O3 Sr1 Zr1 [Pnma, #62] | DFT (LDA) | computed Eg: 3.65 eV
Ga1 N3 Sc1 Y1 [Imm2, #44], 5 GPa | DFT (PBEsol) | largest Sc–ligand distance in the first coordination shell: 2.314 angstrom | relative volume change: -2.478 %
Nb1 Rh2 [P6_422, #181], 4.5 GPa | DFT (PBEsol) | near-Fermi-level density of states (DOS, window half-width ≈ 0.2 eV): 0.906 states/eV per atom
ordered W0.5Mo0.5 [R-3m, #166] | DFT (PBEsol) | ΔEf: 0.40 eV atom⁻¹
Co2 Ni1 Ru3 [P-3m1, #164] | PET-OMat-S (machine-learned potential) | elastic stiffness coefficient c44: 39.74 GPa | Poisson's ratio from the Hill-averaged bulk and shear moduli: 0.413 | polycrystalline longitudinal sound velocity: 5.217 km/s | transverse elastic wave velocity in the polycrystal: 2.012 km/s | Debye temperature derived from elastic moduli: 293.2 K
KNaH2S2 [Pm], -1% biaxial strain in the (001) plane | DFT (PBE) (remark: without LO-TO splitting) | highest-frequency Γ mode without LO–TO splitting: 2569 cm-1
HfSi [Cmmm], on the lattice of TiSi | DFT (r2SCAN) (remark: doubtful) | near-Fermi-level density of states (DOS, window half-width ≈ 0.2 eV): 0.301 states/eV per atom
ordered Ga0.5Al0.5N [P3m1, #156] | MACE-MPA-0+D3(BJ) (machine-learned potential) | ΔEf: -1.09 eV atom⁻¹
SiO2 [Imma], +1.6% biaxial strain in the (100) plane, other dimensions held | DFT (PBE) (remark: doubtful) | hole conductivity effective mass (directional harmonic mean): 2.043 m_0
ordered CdS0.375Te0.625 [P3m1, #156] | PBE0@PBE | computed Eg: 1.47 eV
C1 Cr3 N3 Ta1 [P3m1, #156] | DFT (PBEsol) | unit-cell parameter a: 2.761 angstrom | cell parameter along the c axis: 10.56 angstrom | crystallographic density Dx: 9.311 g/cc | mean distance to the closest neighbouring atom: 2.038 angstrom | smallest first-neighbour distance of nitrogen: 2.014 angstrom | largest N–ligand distance in the first coordination shell: 2.187 angstrom
L12-ordered PtFe3 | DFT (PBEsol) | ΔEf: -0.03 eV atom⁻¹
Cr3 Mo3 Si2 [R32, #155], under uniaxial strain of +3% in the [0001] direction | DFT (PBEsol) | unit-cell parameter a: 6.573 angstrom | cell parameter along the c axis: 8.349 angstrom | crystallographic density Dx: 7.972 g/cc | mean distance to the closest neighbouring atom: 2.412 angstrom | smallest first-neighbour distance of chromium: 2.353 angstrom | largest Cr–ligand distance in the first coordination shell: 2.938 angstrom
CsTlBrF2 [Imm2], +2% uniaxial strain along [001] | DFT (PBE) | largest F–ligand distance in the first coordination shell: 2.254 angstrom | mean lateral strain ε_lat: -0.579 %
Mo [Im-3m] | DFT (LDA) | near-Fermi-level density of states (DOS, window half-width ≈ 0.2 eV): 0.619 states/eV per atom | mean carrier speed at the Fermi energy: 8.157 10⁵ m/s | Hill shear modulus: 128.7 GPa | VRH Young's modulus: 336.5 GPa | elastic stiffness coefficient c11: 511.6 GPa | elastic stiffness coefficient c12: 180.6 GPa [measured: shear modulus = 122 GPa (298 K), Young's modulus = 324 GPa (bcc), C11 = 465 GPa (bcc, single crystal), C12 = 172.4 GPa (single crystal, 298 K, adiabatic)]
KNbO3 [Pm-3m] | HSE03 | computed lowest direct bandgap: 3.096 eV